Computed values

1. γ′-gallium(II) selenide: r2SCAN+D3(BJ) density 5.018 g/cm³, mean distance to the nearest neighbour 2.441 Å, lattice constant a 3.765 Å, lattice constant c 24.05 Å, mean distance from the Se site to its 3 nearest neighbours 2.458 Å; vs lab value: GaSe (phase not stated): density = 5.03 g/cm³ (298 K)
2. BeZn3S4 (space group P-43m): r2SCAN density 3.805 g/cm³, mean distance to the nearest neighbour 2.213 Å, lattice constant a 5.259 Å, mean distance from Zn to its 4 nearest neighbours 2.324 Å
3. Hf₃Sc₃Ru₄Ga₂ (space group No. 139): r2SCAN density 9.774 g/cm³, mean distance to the nearest neighbour 2.778 Å, lattice constant a 4.612 Å, lattice constant c 19.40 Å, mean distance from Sc to its 14 nearest neighbours 3.003 Å, mean distance from Hf to its 14 nearest neighbours 3.003 Å
4. AgNaCu₂Se₂ (space group No. 164): r2SCAN density 6.125 g/cm³, mean distance to the nearest neighbour 2.577 Å, lattice constant a 4.087 Å, lattice constant c 7.793 Å, mean distance from the Ag site to its 12 nearest neighbours 2.935 Å
5. InGa₅Sb₆ (space group No. 157): r2SCAN density 5.545 g/cm³, mean distance to the nearest neighbour 2.667 Å, lattice constant a 7.569 Å, lattice constant c 7.206 Å, mean distance from the Sb site to its 4 nearest neighbours 2.686 Å
6. W₂IrPt (space group No. 123): r2SCAN density 20.73 g/cm³, mean distance to the nearest neighbour 2.737 Å, lattice constant a 3.871 Å, lattice constant c 4.036 Å, mean distance from the Ir site to its 12 nearest neighbours 2.776 Å
7. Nb4Ir4Ga2BiSb (space group I-4): HSE06 density 11.73 g/cm³, mean distance to the nearest neighbour 2.590 Å, lattice constant a 6.112 Å, lattice constant c 12.21 Å, mean distance from the Ir site to its 8 nearest neighbours 2.646 Å
8. La₂GaFeO₆ (space group No. 148): HSE06 (remark: not the ground state) density 6.951 g/cm³, mean distance to the nearest neighbour 2.064 Å, lattice constant a 5.559 Å, lattice constant c 13.37 Å, mean distance from the Fe site to its 6 nearest neighbours 2.004 Å
9. InGaS₂ (space group No. 15): PBEsol density 4.436 g/cm³, mean distance to the nearest neighbour 2.454 Å, lattice constant a 9.792 Å, lattice constant b 7.957 Å, lattice constant c 5.984 Å, β of the conventional cell 127.0 °
10. Ca₂HgNAs (space group No. 123): PBEsol density 6.181 g/cm³, mean distance to the nearest neighbour 2.470 Å, lattice constant a 4.787 Å, lattice constant c 4.333 Å, mean distance from the As site to its 12 nearest neighbours 3.281 Å
11. Hf₄C₂AsSe (space group No. 187): r2SCAN density 11.69 g/cm³, mean distance to the nearest neighbour 2.422 Å, lattice constant a 3.434 Å, lattice constant c 12.40 Å, mean distance from the Hf site to its 3 nearest neighbours 2.320 Å
12. Al5N3P2 (space group R-3m): r2SCAN density 3.639 g/cm³, mean distance to the nearest neighbour 2.197 Å, lattice constant a 3.047 Å, lattice constant c 40.67 Å, mean distance from the Al site to its first shell of neighbours 2.182 Å
13. NiAsTe (space group No. 31): r2SCAN density 7.440 g/cm³, mean distance to the nearest neighbour 2.463 Å, lattice constant a 3.812 Å, lattice constant b 5.035 Å, lattice constant c 6.076 Å, mean distance from the Te site to its 4 nearest neighbours 2.612 Å
14. TaTiSi (space group No. 139): r2SCAN density 9.147 g/cm³, mean distance to the nearest neighbour 2.608 Å, lattice constant a 3.612 Å, lattice constant c 14.30 Å, mean distance from the Ta site to its 5 nearest neighbours 2.644 Å
15. FeIr₂Cd₃ (space group No. 123): r2SCAN (remark: not the ground state) density 13.08 g/cm³, mean distance to the nearest neighbour 2.762 Å, lattice constant a 3.325 Å, lattice constant c 8.928 Å, mean distance from the Cd site to its first shell of neighbours 2.924 Å
16. RbHS (space group Cmcm): HSE06 density 2.450 g/cm³, mean distance to the nearest neighbour 2.005 Å, lattice constant a 4.981 Å, lattice constant b 7.362 Å, lattice constant c 8.763 Å, mean distance from the Rb site to its 12 nearest neighbours 3.511 Å